According to hybrid DFT (HSE06), a S substitutional on O (site 2 of 2) in a sheet of CoSb₂O₃Br₂ (1 in every 12 substituted) (remark: not the ground state; doubtful) has an ionization potential of 6.96 eV. At the DFT (LDA) level, Mn5Si3-type Y₅Si₃ shows a density of states within about 0.4 eV of the Fermi level of 0.681 states/eV per atom. At the DFT (r2SCAN) level, K₂Y₂Si₂SeS₇ (space group P1) shows a computed band gap of 3.04 eV. According to DFT (PBEsol), a Hg substitutional on Zn in Mg₂Zn₃Al (space group R3̄m) (1 in every 12 substituted) has a density of states within about 0.4 eV of the Fermi level of 0.333 states/eV per atom. According to hybrid DFT (HSE06), V substituting for Ta in Ta2O5 (space group Pmmn) (6.25% V) has a lattice constant a of 3.820 Å, a lattice constant b of 12.92 Å, a lattice constant c of 3.875 Å, a mean distance from the doped site to its 6 nearest neighbours of 1.917 Å and a change in volume per atom of -0.777 %. At the DFT (PBEsol) level, BaTlAs (112̄0) (space group P3m1) (9.2 Å slab) shows a computed smallest direct gap of 0.793 eV. At the DFT (PBEsol) level, the (110) surface of TaNiAl2 (space group P4/mmm) (10.0 Å film) shows a density of states within about 0.2 eV of the Fermi level of 0.481 states/eV per atom. According to hybrid DFT (HSE06), CaY₂O₄ (space group Fd3̄m) has a bulk modulus of 120 GPa.